Crystal	Space group	System	Functional	Remark	Result
YBiV2O8	#119	H_{O} center (site 2 of 2), doped with 4.17% hydrogen	r2SCAN meta-GGA	doubtful: differences from other cells or methods may come from unequal k-meshes, smearings or other settings	largest spin moment on one atom 0.697 μB
Cd2ZnS3	#31	S_{i}^{0} center, 24-atom supercell	r2SCAN meta-GGA	-	calculated widest gap near the Fermi level 1.199 eV; calculated gap between filled and empty levels 1.199 eV
MgScTiS4	#74	-	SevenNet-0 (machine-learned potential)	-	shear modulus (Hill average) 20.56 GPa; Young's modulus (Hill average) 56.02 GPa; Poisson's ratio (Hill average) 0.362
VMoAs4	#8	-	DFT (PBEsol)	-	elastic Debye temperature 455.6 K
Cd2Zn4SeTe5	#1	V_{Zn}^{0} center (site 1 of 4), 24-atom supercell	HSE06 hybrid DFT	-	calculated widest gap near the Fermi level 1.391 eV; calculated gap between filled and empty levels 0.000 eV
Sr2IrAuIn4(010) surface	#38	t_film = 9.0 Å	DFT-LDA	-	density of states within about 0.2 eV of the Fermi level 0.579 states/eV per atom
ZrTi3Zn8	#156	Cd_{Zn} center (site 1 of 4), site fraction 1/24	HSE06 hybrid DFT	-	density of states within about 0.4 eV of the Fermi level 0.350 states/eV per atom; spin polarisation near the Fermi level -7.91 %; net spin moment of the cell 17.67 μB; largest spin moment on one atom 1.556 μB
Hf4In2BN	#164	Si_{In} center, site fraction 1/8	PET-OMat-S (machine-learned potential)	-	substitution energy 0.07 eV
SrLu2O4 (strontium lutetium oxide)	#70	-	DD-PBE0	-	calculated widest gap near the Fermi level 5.646 eV; calculated gap between filled and empty levels 5.646 eV
La3Cu4P4O2	I4/mmm	neutral P-on-Cu antisite, 26-atom cell, from the pure elements	DFT (PBEsol)	-	formation energy 1.73 eV
RbAg3Se2(110) surface	#12	t_film = 8.3 Å	r2SCAN+SOC	doubtful: it includes the strain energy of another functional's geometry	surface energy 0.31 J/m²
TaSn(001) surface	#198	t_film = 13.5 Å	rMS-RPBEl	-	work function 4.03 eV